cubic Cu (Fm-3m), solute W on the (111) surface, unreconstructed, with the B step (close-packed, with a triangular microfacet), on the vicinal (332) surface with terraces 11.7 Å wide, one W per 7.6 Å of step, with W attached to the step as an adatom; PBEsol; height above the unrelaxed step edge: -0.22 Å; offset from the unrelaxed step edge towards the lower terrace: 2.06 Å; shortest W-Cu distance: 2.40 Å
hexagonal Ru (P6₃/mmc), adsorbed atomic O on the (0001) surface, unreconstructed, with the A step (close-packed, with a square microfacet), on the vicinal (01-19) surface with terraces 10.5 Å wide on average, between A and B steps in turn, one O per 8.1 Å of step, with O at the step, bonded to 2 Ru of the step's edge; PBEsol; height above the unrelaxed step edge: 1.21 Å; offset from the unrelaxed step edge towards the lower terrace: 0.52 Å; shortest O-Ru distance: 1.90 Å
cubic Pt (Fm-3m), adsorbed atomic S on the (111) surface, unreconstructed, with the B step (close-packed, with a triangular microfacet), on the vicinal (332) surface with terraces 12.8 Å wide, one S per 8.3 Å of step, with S at the step, bonded to 2 Pt of the step's edge and 1 Pt of the step's foot; PBEsol; height above the unrelaxed step edge: 0.08 Å; offset from the unrelaxed step edge towards the lower terrace: 1.47 Å; shortest S-Pt distance: 2.25 Å